* aqueous wet-etch step in which two HF together break the Si-O bond of the SiO₂ model Si(OSiH₃)(OH)₂-OSiH₃, 3 additional explicit water molecules, 1 M preassociated etchant, associative pathway: ωB97M-V/SMD//B3LYP-D4 (remark: this method missed its lab check; the change with temperature is unreliable) largest free energy barrier at 80 °C measured from the reactants or any preceding minimum 72.8 kJ mol⁻¹, log10(k_Eyring/s⁻¹) per bond at 80 °C with 1 mol/L pre-associated etchant 2.1
* germanium, Sᵢ diffusion, path: the lowest for long-range travel, charge 0: DFT-r2SCAN (remark: this method missed its lab check) migration energy Em at ΔV/V0 = -1.5% (hydrostatic) 1.351 eV, migration energy Em at ΔV/V0 = +1.5% (hydrostatic) 1.282 eV, diffusion barrier with -2% equibiaxial strain applied in the (001) plane (most favourable orientation) 1.206 eV, activation energy for migration in the most favorable orientation, uniaxially stressed along [110] to -1% strain 1.341 eV, activation energy for migration in the most favorable orientation, uniaxially stressed along [110] to +1% strain 1.319 eV
* the gas-phase ion-pair formation e⁻ + IrMe(CO) → Ir(CO)⁺ + CH3⁻ + e⁻: PBE0-D3(BJ)//ωB97X-D3(BJ) (remark: not checked against measurements; includes a large, rough spin-orbit shift) 0 K thermochemical threshold energy 11.02 eV
* monoclinic HfO2 (space group P21/c), interstitial Ir, charge -1, atom: O with 1 Ir at 2.00 Å and 3 Hf at 2.13 to 2.21 Å, 2.0 Å from the defect: PBEsol ΔSCF on r2SCAN geometries (remark: such values missed their lab check) O 1s binding energy shift with respect to the corresponding site in the pristine bulk 0.61 eV, O 1s core-level shift with respect to the site-averaged pristine bulk value 0.37 eV
* pair of neutral Si and P atoms in vacuum, lowest electronic state obtained, classical binary collision, repulsive part of the potential only, energy in the centre-of-mass frame: scalar-relativistic LDA (remark: not checked against measurements) MTCS at 100 eV 2.84 Å², MTCS at 300 eV 1.51 Å², MTCS at 1000 eV 0.698 Å², MTCS at 3000 eV 0.281 Å²
* amorphous mixed oxide of indium, gallium and zinc in the atomic proportions 3:1:2, Ga atom (bonded to 5 O; 3.32 Å from the defect) at interstitial H (charge -1; as H on metal; nearest metals Zn at 1.8 Å, In at 1.9 Å, Zn at 2.5 Å, In at 2.7 Å and Ga at 3.3 Å): DFT-r2SCAN (remark: not checked against measurements; a learned potential made the glass; usually not the lowest form at this charge; includes a lasting rearrangement of the glass; without the cell's charged background, about 0.2 eV higher per unit of positive charge; with the core hole its sign may differ) initial-state contribution to the Ga 1s binding energy shift from the average over Ga atoms in the defect-free film -0.14 eV, Ga 1s binding energy shift without final-state effects, relative to the same atom in the absence of the defect 0.05 eV
* (0001) surface of β-Si₃N₄ terminated by OH (6.0 nm⁻²) and NH (6.0 nm⁻²), etch step (*N)2(*NH)SiF + HF(g) → (*N)2SiF2···*NH2 (HF adding across the Si-N back bond (to *NH), with a neighbouring group of the surface as the proton's relay), cell area 1.50 nm²: r2SCAN+rVV10 (remark: one edge is a state of the slab's back; the surface is metastable, as it has a lower form) HOMO level of the slab before the etch step (E_vac = 0) -6.57 eV, slab conduction band minimum (CBM) including surface states, relative to vacuum, before reaction -1.95 eV
* SiH₃Cl* on Si-terminated tetragonal MoSi₂(112) precovered with 16.9 Si*/nm², supercell area of 1.24 nm²: rev-vdW-DF2 (remark: the surface itself rearranges; the layer rearranges into a lower form than its reference; the layer has a lower arrangement that the search missed) net atoms-in-molecules (AIM) charge of the adsorbate -0.04 e, adsorption-induced work function change -0.13 eV, top harmonic vibrational frequency of the adsorbed species 2194 cm-1